{"compound": "O vacancy holding one H in amorphous In-Ta oxide (In:Ta = 5:1)", "system": "site-averaged", "method": "HISS + transition-state theory with r2SCAN prefactors", "remark": "a learned potential made the glass; not checked against measurements; in r2SCAN it would probably ionise first at some sites", "common logarithm of the jump frequency in s⁻¹, lowest-barrier step from H on a metal to a hydroxyl group, charge +1, 100 °C": -4.5, "common logarithm of the jump frequency in s⁻¹, lowest-barrier step from H on a metal to a hydroxyl group, charge +1, 250 °C": 0.5, "common logarithm of the jump frequency in s⁻¹, lowest-barrier step from H on a metal to a hydroxyl group, charge +1, 400 °C": 3.4}
{"compound": "interstitial H in non-crystalline In-Sn oxide of metal ratio In:Sn = 5:1", "system": "site-averaged", "method": "HISS + transition-state theory with r2SCAN prefactors", "remark": "a learned potential made the glass; not checked against measurements", "log10 of the intersite proton jump rate in Hz at 100 °C, lowest-barrier hop between O sites, charge state +1": 4.5, "log10 of the intersite proton jump rate in Hz at 250 °C, lowest-barrier hop between O sites, charge state +1": 6.9, "log10 of the intersite proton jump rate in Hz at 400 °C, lowest-barrier hop between O sites, charge state +1": 8.2}
{"compound": "interstitial O in non-crystalline Ga-Zn oxide of metal ratio Ga:Zn = 1:5", "system": "site-averaged", "method": "HSE06 (relaxed in HSE06) + transition-state theory with r2SCAN prefactors", "remark": "a learned potential made the glass; not checked against measurements; it may sooner change its charge at most sites; a lower hop is often missed", "log10 of the per-second rate at which the O–O bond moves to another pair of O by its lowest-barrier path, charge state 0, at 100 °C": -6.6, "log10 of the per-second rate at which the O–O bond moves to another pair of O by its lowest-barrier path, charge state 0, at 250 °C": -0.9, "log10 of the per-second rate at which the O–O bond moves to another pair of O by its lowest-barrier path, charge state 0, at 400 °C": 2.2}
{"compound": "vacant O site in amorphous In–Ga–Zn oxide (In:Ga:Zn = 1:3:6)", "system": "site-averaged", "method": "HSE06 + transition-state theory with r2SCAN prefactors", "remark": "a learned potential made the glass; not checked against measurements", "log10(k/s⁻¹) for the lowest-barrier vacancy jump at 100 °C, q = +2": 2.9, "log10(k/s⁻¹) for the lowest-barrier vacancy jump at 250 °C, q = +2": 5.8}
{"compound": "H interstitial in amorphous InGaZnO₄", "system": "site-averaged", "method": "HISS + transition-state theory with r2SCAN prefactors", "remark": "a learned potential made the glass; not checked against measurements; leaves out hops that are too fast for the theory, which lowers the mean", "log10 of the intersite proton jump rate in Hz at 400 °C, lowest-barrier hop between O sites, charge state +1": 7.9}
{"compound": "O vacancy holding one H in amorphous In-Nb oxide (In:Nb = 5:1)", "system": "site-averaged", "method": "HISS + transition-state theory with r2SCAN prefactors", "remark": "a learned potential made the glass; not checked against measurements", "log10 of the jump rate in Hz at 100 °C, lowest-barrier H hop between metal neighbours, charge state +1": -8.2, "log10 of the jump rate in Hz at 250 °C, lowest-barrier H hop between metal neighbours, charge state +1": -2.2, "log10 of the jump rate in Hz at 400 °C, lowest-barrier H hop between metal neighbours, charge state +1": 1.2}
{"compound": "O vacancy holding one H in amorphous In-Sn oxide (In:Sn = 9:1)", "system": "site-averaged", "method": "DD-PBE0 + transition-state theory with r2SCAN prefactors", "remark": "a learned potential made the glass; not checked against measurements; in r2SCAN it would probably ionise first at most sites", "common logarithm of the jump frequency in s⁻¹, lowest-barrier step from H on a metal to a hydroxyl group, charge +1, 100 °C": -3.9, "common logarithm of the jump frequency in s⁻¹, lowest-barrier step from H on a metal to a hydroxyl group, charge +1, 250 °C": 0.9, "common logarithm of the jump frequency in s⁻¹, lowest-barrier step from H on a metal to a hydroxyl group, charge +1, 400 °C": 3.7}
{"compound": "amorphous indium gallium zinc oxide (In:Ga:Zn = 4:1:1 in atomic ratio) with interstitial oxygen", "system": "site-averaged", "method": "r2SCAN + transition-state theory", "remark": "a learned potential made the glass; not checked against measurements; it may sooner change its charge at most sites; a lower hop is often missed", "log10 of the per-second rate at which the O–O bond moves to another pair of O by its lowest-barrier path, charge state 0, at 100 °C": 0.3, "log10 of the per-second rate at which the O–O bond moves to another pair of O by its lowest-barrier path, charge state 0, at 250 °C": 4.0, "log10 of the per-second rate at which the O–O bond moves to another pair of O by its lowest-barrier path, charge state 0, at 400 °C": 6.0}